Simulation summary

[DFT-r2SCAN] YLa₃O₆ (No. 148): elastic constant (C15) = 4.6 GPa